Crystal	Symmetry	System	Method	Remark	Total spin moment per cell [μ_B]	Maximum site-projected spin moment [μ_B]
CuBC4N4 (copper(I) tetracyanoborate)	#215	Sn_B, 1 in 4	r²SCAN	-	1	0.039
Br5MoORb2	#107	vanadium-for-Mo substitution, 1 in 4	r²SCAN	-	3	0.477
Sc4InAlN6	P3m1	Hg substituting for In, 1 in 4	DD-RSH-CAM	doubtful	0.000	0.064
monoclinic InVO4	C2/m	Nb substituting for In (site 1 of 2), 12.5% Nb	r²SCAN+rVV10	-	2	0.680
Cu3PS2Se2	#31	Sb_Se (site 1 of 2), 1 in 8	DFT-LDA	doubtful	0.404	0.064
CsS2Sc	#166	neutral V_S, 28-atom cell	r²SCAN+rVV10	doubtful: the moment doesn't fit the electron count, so bands are partly filled on this k-mesh	1.221	0.087
Sc7CoBr12	R-3	Hf substituting for Sc (next to 5 Br and 1 Co), 14.3% Hf	vdW-DF2	-	1.001	0.508
Li2MnSnSe4	I-4	neutral Se interstitial, 32-atom cell	r²SCAN+rVV10	-	0.000	4.428